Zr(NMe2)4 adsorbed on Si(100)-(2×1), with one F on each dimer atom, molecularly adsorbed at 0.85 per nm² by r²SCAN+rVV10 (remark: at best metastable, as a reacted form is lower in r2SCAN+rVV10) -> shortest adsorbate–surface Zr–F distance 2.27 Å, shortest adsorbate–surface N–Si distance 1.83 Å, largest Δr(Zr–N) upon adsorption 0.365 Å, largest Δr(C–N) upon adsorption 0.035 Å, largest Δr(C–H) upon adsorption -0.014 Å